Calculations on an α-In2Se3-type monolayer of GaInTe3 (Te-Ga-Te-In-Te from the bottom) (reversed form, fourfold metal above, in the cell of the polar form with fourfold metal below) with PBEsol (remark: not checked against measurements; the gap closes away from the polar form, so it's sensitive to the k-mesh) yield a total-energy difference E − E(polar) of 289.70 meV per 5-atom cell.